atomic H adsorbed on Ru(0001) precovered with 1.3 cod per nm², 1.59 nm² cell, cod: 1,5-cyclooctadiene; optB88-vdW//rev-vdW-DF2 (remark: the same calculation in rev-vdW-DF2 missed its lab check on clean surfaces); energy of formation from H₂(g) -0.55 eV
hydroxylated m-HfO₂(001) with 7.6 bridging OH per nm², reaction O-H* + O-InMe2* → (O)2InMe* + CH4 (later ligand exchange; following O-H* + InMe3 → O-InMe2* + CH4; the grafted In is bonded to two O of the surface), A_cell = 1.06 nm²; HSE06-D3(BJ)//r²SCAN+rVV10 (remark: not checked against measurements); reaction energy to the separated products 0.01 eV; energy of reaction to the adsorbed products, without desorption -0.25 eV; energy required to desorb the gaseous product 0.26 eV
zinc-blende GaP (F-43m), N on P's site next to interstitial H, charge 0, spin 1/2, about C3v symmetry, nucleus: Ga with 4 P at 2.35 to 2.36 Å, 3.7 Å from the atom with the most spin, mean of 3 alike; PBEsol on HSE06 geometries (remark: the isotropic part lacks core polarization); isotropic hyperfine parameter a(⁶⁹Ga) 115 MHz; axial hyperfine coupling constant b of ⁶⁹Ga (with A∥ = a + 2b) 4.59 MHz
Mo (Im3̄m), random substitution of molybdenum by zirconium, 3.0 for every 100 atomic sites of the perfect crystal; DFT (PBEsol); d_min(Zr–Zr) 2.80 Å; d_min(Zr–Mo) 2.72 Å; d_min(Mo–Mo) 2.61 Å
AlN, defect pair of a Li atom occupying an Al lattice site and a S atom occupying a N lattice site, ground-state configuration in each charge state; DD-r²SCAN (remark: not checked against measurements); lowest eigenvalue of the elastic dipole tensor in charge state +1, with the Fermi level at the VBM (positive for lattice expansion) 16.7 eV; intermediate principal value of the elastic dipole tensor (positive = expansive) for charge state +1, Fermi level at the VBM 16.8 eV; highest elastic dipole principal value for the defect with charge +1, Fermi level at the top of the valence band (expansion positive) 21.3 eV
4H-SiC with SiO₂ films on its polar faces, O atom (bonded to 2 Si at 1.61 to 1.75 Å with an angle of 127°; 2.6 Å from the defect's centre; 0.8 Å into the amorphous SiO2 from the interface at the Si face (0001) of 4H-SiC) at a C vacancy (charge -2; 1.3 Å into the 4H-SiC from the interface at the Si face (0001) of 4H-SiC) in a stack; HSE06 hybrid DFT (remark: one small model of the interface); ground-state IAO charge of O -0.94 e
TiSi₂ (P6₂22), C40, tension ∥ [101̄0], all other σ_ij = 0; r2SCAN meta-GGA; strain perpendicular to both the pulling direction and [1̄21̄0] at 15% axial extension -2.2 %
In-Zn-O in the amorphous phase (In:Zn at. ratio 1:5), In atom (bonded to 4 O and 1 H; to 4 O without the defect; 1.90 Å from the defect) at interstitial H (charge -1; as H on metal; nearest metals Zn at 1.7 Å, In at 1.9 Å, In at 2.8 Å, Zn at 2.8 Å and Zn at 2.9 Å); r2SCAN meta-GGA (remark: such values missed their lab check, which had only other elements; a learned potential made the glass; usually not the lowest form at this charge); ¹¹⁵In quadrupolar coupling constant C_Q 173 MHz; EFG asymmetry parameter η 0.31
the fourth transition state in the aqueous cleavage of the Si-N bond of SiF2-NH in the ring SiF2NH(SiH2NH)3 (a cluster model of silicon nitride) by water, 3 further explicit waters, in pure water, associative path; at this point: Si-N breaks; B3LYP-D4/C-PCM; Si(central)–N(leaving) bond length 2.459 Å; magnitude of the imaginary frequency ν‡ 140 cm^-1
the gas-phase ligand exchange MoH2(EtCp)2 + SiH2Cl2 → MoH(EtCp)2Cl + SiH3Cl; transition-state theory with Eckart tunneling on PBE0-D3(BJ)//ωB97X-D3(BJ) (remark: not checked against measurements); log10 rate constant (cm3 molecule-1 s-1, 100 °C, high-P limit) -31.7; log10 rate constant (cm3 molecule-1 s-1, 200 °C, high-P limit) -28.3; log10 rate constant (cm3 molecule-1 s-1, 300 °C, high-P limit) -26.1; log10 rate constant (cm3 molecule-1 s-1, 400 °C, high-P limit) -24.6
β-Si3N4 (P63/m), Ag on Si's site, charge -1, spin 1, about Cs symmetry, nucleus: Si with 4 N at 1.64 to 1.75 Å, 3.0 Å from the atom with the most spin, mean of 2 alike; HSE06 hybrid DFT (remark: the isotropic part lacks core polarization); A_iso(²⁹Si) 3.66 MHz; A_dip(²⁹Si) (A∥ = A_iso + 2A_dip) -0.34 MHz
Al₂Pt (Fm3̄m), Co diffusing by the vacancy mechanism, substitutional on the Al site, paired with V_Al; RPBE on r²SCAN geometries (remark: the same calculation in r2SCAN missed its lab check); E_a for diffusion at constant c_v 0.85 eV
Li-doped ZnO in the planar-constrained layered hexagonal phase (4.17% cation substitution, compensating vacancies at 2.08% of O sites), fully relaxed, single Zn₄₆Li₂O₄₇ SQS; HSE06 on r²SCAN+rVV10 geometries (remark: not checked against measurements); energy relative to the wurtzite phase 111.6 meV per formula unit
ZrHfO₄ (Pc), defect pair of an Y atom occupying a Zr lattice site and a H interstitial defect, polar orthorhombic phase, Hf and Zr in alternate (001) planes, charge -1, spin 1/2, about C1 symmetry, nucleus: Zr with 7 O at 2.11 to 2.28 Å and 1 H at 2.50 Å, with the most spin; r²SCAN on HSE06 geometries (remark: hardly checked against measurements for such a metal; this charge is never the stable one; the orbital term is left out, and may be large; the isotropic part lacks core polarization; in a test radical the isotropic part was over 25% off the all-electron value); axial hyperfine parameter b of ⁹¹Zr (defined by A∥ = a + 2b) -16.2 MHz
low-cristobalite SiO₂(101) (single-silanol coverage: 4.9 nm⁻²), band of the scissor of CH2 bonded to C and O (3 modes per cell) at the reacting site after the step O-H* + Hf(OEt)4 → O-Hf(OEt)3* + EtOH, 1.6 nm² per periodic cell; DFT (PBEsol) (remark: not checked against measurements; the product may have lower forms); IR intensity per cell with the field normal to the surface 3.5 km/mol
gas-phase reaction Ru(CO)4(PF3) → Ru(CO)4 + PF3; ωB97M-V//PBE0-D3(BJ) (remark: this method missed its lab check); reaction Gibbs free energy at 700 K and 1 bar 18 kJ/mol